marcasite-type FeP2 (space group Pnnm) was studied in DFT-r2SCAN, where its density equals 5.20 g/cm³, its energy above competing phases equals -38 meV/atom and its cohesive energy equals 4.25 eV/atom. As measured, it has a density of 5.12 g/cm³ (X-ray).

1T-MoS2 (space group P-3m1) was studied in r2SCAN+rVV10, where its density equals 4.96 g/cm³, its energy above competing phases equals 293 meV/atom, its cohesive energy equals 4.75 eV/atom and its states at Fermi level equals 0.36 per eV per atom. As measured, MoS2 (P63/mmc) has a cohesive energy of 5.18 eV per atom. As measured, MoS2 (hexagonal, molybdenite, P63/mmc) has a density of 5.06 g/cm³ (288 K).

Pr7O8Te2 (space group #107) was studied in r2SCAN+D4, where its density equals 6.09 g/cm³, its energy above competing phases equals 107 meV/atom and its states at Fermi level equals 0.14 per eV per atom.

KMnO4 (space group Pnma) was studied in r2SCAN+U+rVV10, where its density equals 2.92 g/cm³. As measured, it has a density of 2.703 g/cm³ (293 K).